formula & symmetry & system & functional & remark & result & lab value \\
\hline
GaS & - & freestanding sheet, bilayer, 180° twist, S on top of S & PBE+D3(BJ) & - & unit-cell edge length a 3.584 Å; mean nearest-neighbour distance 2.341 Å; vertical distance between the top and bottom atoms 12.94 Å; vertical separation of the two layer centers 8.298 Å & - \\
LiInAu2B4C4 & P-3m1, no. 164 & SL with (m, n) = (1, 1) & r2SCAN+rVV10 & - & V/N 11.0 Å³/atom & - \\
MnFeCoNi & Pmmn, no. 59 & SL with (m, n) = (1, 1) & PET-OMat-S (machine-learned potential) & - & GH 52.61 GPa; isotropic Young's modulus in the Voigt–Reuss–Hill (VRH) scheme 141.6 GPa; Poisson's ratio from the Hill-averaged bulk and shear moduli 0.346; speed of sound (longitudinal, polycrystalline) 5.198 km s⁻¹; speed of sound (shear waves, polycrystal) 2.523 km s⁻¹; elastic Debye temperature θD 374.2 K & MnFeCoNi (Fm-3m): shear modulus = 77 GPa (polycrystal), Poisson's ratio = 0.22 (polycrystal) \\
BaSrCuO2Br & R-3m, no. 166 & SL with (m, n) = (2, 2) & MACE-MPA-0+D3(BJ) (machine-learned potential) & - & bulk modulus B0 44 GPa & - \\
chalcopyrite AgGaSe2 & I-42d, no. 122 & - & DFT (PBE) & doubtful: it includes the strain energy of another functional's geometry & formation enthalpy -0.46 eV atom⁻¹ & formation enthalpy = -239.4 kJ/mol (298 K, EMF) \\
WSiC2 & I-42d, no. 122 & - & DFT (PBEsol) & - & V/N 11.6 Å³/atom & - \\
PtS2 & - & sheet, two layers, turned 180°, S over a deeper S & HSE06@PBE & doubtful & CBM depth below vacuum 4.47 eV & - \\
W2Ta2S3Te3Se2 & P3m1, no. 156 & - & r2SCAN meta-GGA & doubtful: it includes the strain energy of another functional's geometry & formation enthalpy -0.59 eV atom⁻¹ & - \\